DFT results

At the rev-vdW-DF2 level, HCHO* → CH₂* + O* over the clean Al-terminated D023-ZrAl₃(110) surface shows a C-O distance in the transition state (breaking bond) of 1.79 Å, a magnitude of the transition state's imaginary frequency (rigid slab) of 556 cm-1, a net Bader charge on the adsorbate in the transition state of -1.87 e and a zero-point correction to the forward barrier of -0.06 eV. At the rev-vdW-DF2 level, the dissociation of adsorbed CF₃C(O)₂CC(CF₃)O into adsorbed CF₃C(O)CC(CF₃)O and O on Ir(100) shows a C-O distance in the transition state (breaking bond) of 2.51 Å, a magnitude of the transition state's imaginary frequency (rigid slab) of 81 cm-1, a net Bader charge on the adsorbate in the transition state of -1.68 e and a zero-point correction to the forward barrier of -0.04 eV. At the rev-vdW-DF2 level, the reaction HCHO* → CH2* + O* on Ru(0001) precovered with 2.9 CH2CHCH2 per nm² (1.02 nm² cell) shows a C-O distance in the transition state (breaking bond) of 2.02 Å, a magnitude of the transition state's imaginary frequency (rigid slab) of 442 cm-1, a net Bader charge on the adsorbate in the transition state of -0.93 e and a zero-point correction to the forward barrier of -0.03 eV. According to rev-vdW-DF2, the reaction CH3CCHC(CH2)O* → CH3CCHCCH2* + O* on Al/Cu-terminated θ-CuAl2(101) has a C-O distance in the transition state (breaking bond) of 1.86 Å, a magnitude of the transition state's imaginary frequency (rigid slab) of 350 cm-1, a net Bader charge on the adsorbate in the transition state of -3.15 e and a zero-point correction to the forward barrier of -0.09 eV. According to rev-vdW-DF2, the reaction Ti(CH3CH(CH3)O)3* → TiO(CH3CH(CH3)O)2* + CH3CHCH3* on N/Ti-terminated TiN(100) has a C-O distance in the transition state (breaking bond) of 2.08 Å, a magnitude of the transition state's imaginary frequency (rigid slab) of 377 cm-1, a net Bader charge on the adsorbate in the transition state of -0.45 e and a zero-point correction to the forward barrier of -0.13 eV. At the rev-vdW-DF2 level, the reaction CHOH* → CH* + OH* on Al/Cu-terminated η2-CuAl(001) (axes b < c < a) shows a C-O distance in the transition state (breaking bond) of 2.06 Å, a magnitude of the transition state's imaginary frequency (rigid slab) of 308 cm-1, a net Bader charge on the adsorbate in the transition state of -1.80 e and a zero-point correction to the forward barrier of -0.08 eV.